Calculated properties

At the r2SCANh level, FeSbO$_4$ (ferric antimonate) [I4$_1$md] shows a ΔH$_f$ of -1.68 eV per atom.
According to DFT (r2SCAN), YTaCo4Sn2 [I41/amd] has a ΔH$_f$ of -0.24 eV per atom.
At the DFT (r2SCAN) level, L21 Ru$_2$MnSn shows a ΔH$_f$ of -0.22 eV per atom.
At the r2SCAN+rVV10 level, Bi$_{25}$O$_{24}$Cl$_{27}$ [Pm] shows a ΔH$_f$ of -1.48 eV per atom.
According to DFT (r2SCAN), CuGe$_4$P$_3$ [Pc] has a ΔH$_f$ of -0.10 eV per atom.
At the hybrid DFT (HSE06) level, Zn$_2$BeN$_2$ [P6$_3$/mmc] shows a ΔH$_f$ of -0.23 eV per atom.
At the r2SCAN+U level, Sr$_7$Fe$_2$O$_{10}$ [I4/mmm] shows a ΔH$_f$ of -2.73 eV per atom.
At the r2SCAN+rVV10 level, Rb$_2$Mn$_3$Te$_4$ [Ibam] shows a ΔH$_f$ of -0.91 eV per atom.
According to r2SCAN+rVV10, CsLuO2 [P-3m1] has a ΔH$_f$ of -2.89 eV per atom.
According to DFT (r2SCAN), Cs3CoS3 [Cmcm] has a ΔH$_f$ of -1.04 eV per atom.
According to PBE0, SrGe(BO$_3$)$_2$ [P2$_1$/c] has a ΔH$_f$ of -2.44 eV per atom.
At the r2SCAN+rVV10 level, Ca$_3$Cu$_2$Pb$_2$As$_4$ [P$\bar{3}$m1] shows a ΔH$_f$ of -0.81 eV per atom.
Experimentally, MgCl2(H2O)1 (Pnma) has a formation enthalpy of -1.6697 eV/atom (298 K). At the rev-vdW-DF2 level, MgCl2·H2O [P21] shows a ΔH$_f$ of -1.57 eV per atom.
At the HSEsol level, KMgBi [P4/nmm] shows a ΔH$_f$ of -0.60 eV per atom.
At the DFT-PBE level, Cs4Na2O [I4/mmm] shows a ΔH$_f$ of -0.39 eV per atom.
According to DFT-PBE, MnCuBe4 [F-43m] has a ΔH$_f$ of -0.07 eV per atom.